Simulation summary

crystal & space group & case & method & remark & result \\
\hline
VHf2WC4 & Pmmm & - & HSE12s & - & density of states within about 0.2 eV of the Fermi energy 0.340 states/eV per atom \\
W4SiC2P & P-6m2 & - & r2SCAN & - & density of states within about 0.2 eV of the Fermi energy 0.516 states/eV per atom \\
WTi2S5Te & P3m1 & - & rVV10+SOC & - & density of states within about 0.2 eV of the Fermi energy 0.649 states/eV per atom; largest single-site spin moment (m_max) 0.059 μ_B; largest orbital moment magnitude on any atom 0.005 μ_B \\
HfV2CN2 & I4mm & - & r2SCAN & - & density of states within about 0.2 eV of the Fermi energy 0.531 states/eV per atom; orientationally averaged unscreened plasma frequency 5.558 eV; Drude ħω_p (ab-plane component) 6.752 eV; Drude ħω_p (c-axis component) 1.228 eV; ρ × λ (directional average) 7.748 10⁻¹⁶ Ω m²; bulk resistivity × MFP, basal plane 5.260 10⁻¹⁶ Ω m² \\
RuNiSn4 & R-3m & - & PBEsol & - & density of states within about 0.2 eV of the Fermi energy 0.492 states/eV per atom; G_Hill 34.78 GPa; Young's modulus (Voigt–Reuss–Hill average) 94.12 GPa; C11 146.1 GPa; C12 84.66 GPa; C13 85.75 GPa \\
VNbC & R3m & - & optB88-vdW & - & density of states within about 0.2 eV of the Fermi energy 0.902 states/eV per atom; Fermi velocity averaged over the Fermi surface 2.599 10⁵ m/s \\
Ba2AgCu & R3m & -3% biaxial strain in the (11-20) plane & HSE06 & - & density of states within about 0.2 eV of the Fermi energy 0.595 states/eV per atom; Fermi velocity averaged over the Fermi surface 4.322 10⁵ m/s; strain energy per atom 6.845 meV atom⁻¹; mean in-plane stress σ∥ (positive = tensile) -0.958 GPa \\
Co2C & Pnnm & -1.2% uniaxial strain along [100] & r2SCAN+rVV10 & - & density of states within about 0.2 eV of the Fermi energy 0.850 states/eV per atom; strain energy per atom 0.941 meV atom⁻¹; stress along the uniaxial loading direction (positive for tension) -2.772 GPa \\
2H-VTe2 & - & - & HSE06 & - & density of states within about 0.2 eV of the Fermi energy 0.266 states/eV per atom; spin polarisation near the Fermi level 51.88 %; largest single-site spin moment (m_max) 1.509 μ_B \\
Sc3Sb2Se & P-3m1 & on the lattice of Y3Sb2Se & PBEsol & - & density of states within about 0.2 eV of the Fermi energy 0.461 states/eV per atom; orientationally averaged unscreened plasma frequency 3.083 eV; Drude ħω_p (ab-plane component) 3.292 eV; Drude ħω_p (c-axis component) 2.617 eV; ρ × λ (directional average) 25.13 10⁻¹⁶ Ω m²; bulk resistivity × MFP, basal plane 22.22 10⁻¹⁶ Ω m² \\
ScRhPtIn & I-4m2 & - & LDA & - & density of states within about 0.2 eV of the Fermi energy 0.278 states/eV per atom; Fermi velocity averaged over the Fermi surface 7.193 10⁵ m/s \\
CsCd4Bi3 & P4/mmm & - & r2SCAN & - & density of states within about 0.2 eV of the Fermi energy 0.107 states/eV per atom \\
Y2Co2RhSn & C2/m & - & PBEsol & - & density of states within about 0.2 eV of the Fermi energy 0.955 states/eV per atom; spin polarisation near the Fermi level -31.62 %; G_Hill 45.86 GPa; Young's modulus (Voigt–Reuss–Hill average) 122.8 GPa; largest single-site spin moment (m_max) 0.392 μ_B; polycrystalline Poisson's ratio ν (Hill average) 0.338 \\
NbRh2Pt & P4/mmm & - & HSE06 & - & density of states within about 0.2 eV of the Fermi energy 0.560 states/eV per atom; Fermi velocity averaged over the Fermi surface 4.324 10⁵ m/s \\
Sc2CdSi2 & P4/mbm & - & HSE06 & - & density of states within about 0.2 eV of the Fermi energy 0.277 states/eV per atom \\
Ta2Ru & P-3m1 & - & SCAN & - & density of states within about 0.2 eV of the Fermi energy 0.345 states/eV per atom \\
InGa2N2As & Imm2 & -0.75% biaxial strain in the (001) plane & LDA & - & density of states within about 0.2 eV of the Fermi energy 0.171 states/eV per atom; strain energy per atom 0.820 meV atom⁻¹; mean in-plane stress σ∥ (positive = tensile) -1.104 GPa \\
MgPt4AgSb & P4/mmm & - & HSE12+SOC & - & density of states within about 0.2 eV of the Fermi energy 0.166 states/eV per atom \\
Cu3Ni3Sn2 & Fmmm & -1.5% biaxial strain in the (100) plane & PBEsol & - & density of states within about 0.2 eV of the Fermi energy 0.541 states/eV per atom; strain energy per atom 3.304 meV atom⁻¹; mean in-plane stress σ∥ (positive = tensile) -2.732 GPa \\
PbSnZn2Te4 & C2/m & - & HSE06 & doubtful: the k-mesh, or the interpolation on it, may be too coarse & density of states within about 0.2 eV of the Fermi energy 0.117 states/eV per atom \\
TaWSe3Te & P3m1 & - & rMS-RPBEl & - & density of states within about 0.2 eV of the Fermi energy 0.549 states/eV per atom \\
ScCu2Ga3 & P6/mmm & - & MS-B86bl & - & density of states within about 0.2 eV of the Fermi energy 0.299 states/eV per atom \\
Sc2Ru2Al & Immm & +0.8% biaxial strain in the (001) plane & OFR2 & - & density of states within about 0.2 eV of the Fermi energy 0.652 states/eV per atom \\
Mo2Si & I4/mcm & - & mBEEF & - & density of states within about 0.2 eV of the Fermi energy 0.723 states/eV per atom \\